DFT results

crystal & symmetry & case & method & surface formation energy [J/m²] \\
\hline
Ba3La4O9 & Cc & (22-1) surface & DFT (r2SCAN) & 0.75 \\
L12 YPd3 & - & (1 1 0) face & DFT-PBEsol & 1.77 \\